First-principles data

## silicon, Cr-C pair (Crᵢ–C_Si), charge 0, spin 2, about Cs symmetry, nucleus: Si with 4 Si at 2.36 Å, 3.3 Å from the atom with the most spin
r2SCAN on HSE06 geometries results
remark: the isotropic part lacks core polarization
²⁹Si Fermi contact term: -8.38 MHz
anisotropic part b of the silicon-29 hyperfine interaction (where A∥ = a + 2b): 0.31 MHz